Computed values

compound	space group	system	theory	workfunction [eV]
PdAsO$_4$	I4$_1$md, No. 109	(110) slab, 4.6 Å thick	r2SCAN+D3(BJ)-ATM	7.34